{"formula": "methylated amorphous SiO2 as a model for SiOCH, with 2.8 Si–CH3 nm⁻² and 1.4 OH nm⁻²", "case": "reaction O-H* + MoO2Cl2 → O-MoO2Cl* + HCl at a full inhibitor layer of acetic acid (bound by AcOH + OH* → C2H3O2* + H2O; 0.7 per nm²), at a gas pressure of 10 Pa, in a 1.45 nm² simulation cell", "xc": "transition-state theory on rev-vdW-DF2//r2SCAN+rVV10", "remark": "not checked against measurements; one patch of a glass that a learned potential made; the slab may have a lower form; with estimated vibrations", "Arrhenius activation energy of the reaction from the adsorbed state (400 °C) [eV]": 1.03, "log10 of the rate constant of the reaction from the adsorbed state in s⁻¹ (400 °C)": 4.8, "log10 of the reverse rate constant in s⁻¹ (400 °C)": 8.6, "Arrhenius activation energy of desorption of the gaseous product (400 °C) [eV]": 0.24, "log10 of the rate constant of desorption of the gaseous product in s⁻¹ (400 °C)": 13.1, "log10 of the reaction probability per collision (400 °C)": -9.4}
{"formula": "amorphous Si3N4, surface groups: 4.3 NH2/nm² + 4.3 NH/nm²", "case": "reaction [C2H3O2]* + Ru(C6H6)(chd) → [C2H3O2]Ru(C6H6)* + chd (Ru(C6H6)(chd) = (benzene)(1,3-cyclohexadiene)ruthenium) at a full inhibitor layer of acetic acid (bound by AcOH + NH2* → C2H3O2* + NH3; 4.3 per nm²), at a gas pressure of 10 Pa, in a 1.16 nm² simulation cell", "xc": "transition-state theory on optB88-vdW//r2SCAN+rVV10", "remark": "not checked against measurements; from a constrained structure, not a true saddle; its edge-sharing tetrahedra may be unusually reactive; one patch of a glass that a learned potential made; the slab has a lower form; the true top may be higher; with estimated vibrations", "Arrhenius activation energy of the reaction from the adsorbed state (250 °C) [eV]": 3.30, "log10 of the rate constant of the reaction from the adsorbed state in s⁻¹ (250 °C)": -18.5, "log10 of the reaction probability per collision (250 °C)": -27.7}
{"formula": "bare ruthenium(0001)", "case": "reaction HfI4 → HfI3* + I* at a full inhibitor layer of ethanol (bound by EtOH → C2H5O* + ½ H2; 5.7 per nm²), less one molecule per cell,, at a gas pressure of 10 Pa, in a 1.57 nm² simulation cell", "xc": "transition-state theory on rev-vdW-DF2//r2SCAN+rVV10", "remark": "not checked against measurements; from a constrained structure, not a true saddle; the inhibitors move aside, over an unknown barrier; the rate leaves out the wait in a deeper state, so may be far too fast; the top may be a constrained point on the way into the layer; with estimated vibrations", "Arrhenius activation energy of the reaction from the adsorbed state (250 °C) [eV]": 0.08, "log10 of the rate constant of the reaction from the adsorbed state in s⁻¹ (250 °C)": 11.3, "log10 of the reverse rate constant in s⁻¹ (250 °C)": -11.9, "log10 of the reaction probability per collision (250 °C)": -3.5}
{"formula": "amorphous Al2O3 surface with an OH density of 7.2 nm⁻²", "case": "reaction [CH3O3S]* + MoCl5 → Cl* + [CH3O3S]MoCl4 at a full inhibitor layer of methanesulfonic acid (bound by MeSO3H + OH* → CH3SO3* + H2O; 3.6 per nm²), at a gas pressure of 10 Pa, in a 1.11 nm² simulation cell", "xc": "transition-state theory on HSE06-D3(BJ)//r2SCAN+rVV10", "remark": "not checked against measurements; from a constrained structure, not a true saddle; one patch of a glass that a learned potential made; the slab has a lower form; the true top may be higher; with estimated vibrations", "Arrhenius activation energy of the reaction from the adsorbed state (400 °C) [eV]": 1.41, "log10 of the rate constant of the reaction from the adsorbed state in s⁻¹ (400 °C)": 2.7, "log10 of the reaction probability per collision (400 °C)": -8.3}